At the PBEsol level, L12 CrPt3 (space group Pm-3m, No. 221) (under biaxial strain of +1.5% in the (001) plane, other dimensions fixed) shows a lowest optical phonon at the zone centre (negative if imaginary) of 114.1 cm⁻¹.